DFT results

Formula, Functional, Molar reaction entropy ΔrS at T = 298 K and p = 1 bar [J/(mol K)], ZPE correction to ΔH_rxn [kJ mol⁻¹]
silyl-transfer reaction NbI5 + SiH4 → Nb(SiH3)I4 + HI in the gas phase, ωB97X-D3(BJ), 15.7, -2.5